compound	symmetry	system	functional	formation energy with Fermi level in mid gap [eV]
ordered CdTe<sub>0.25</sub>Se<sub>0.75</sub>	P-43m	Se<sub>i</sub>, at the chemical potential limit most favorable to the defect	r2SCAN+rVV10 with HSE06 band edges	1.65